First-principles data

compound & space group & system & method & remark & isotropic hyperfine parameter a for ²⁷Al [MHz] & ²⁷Al anisotropic hyperfine constant b (A∥ = a + 2b) [MHz] \\
\hline
alpha-Al2O3 & R-3c & Ca on Al's site next to Zr on Al's site, charge +1, spin 1/2, about C1 symmetry, nucleus: Al with 6 O at 1.85 to 1.98 Å, 1.87 Å from the atom with the most spin & PBEsol on HSE06 geometries & the isotropic part lacks core polarization & -9.62 & 0.61 \\
wurtzite AlN & P63mc & Pt on Al's site, charge -1, spin 1, about Cs symmetry, nucleus: Al with 4 N at 1.85 to 1.90 Å, 3.1 Å from the atom with the most spin, mean of 2 alike & PBEsol on HSE06 geometries & the isotropic part lacks core polarization & -2.94 & -0.38 \\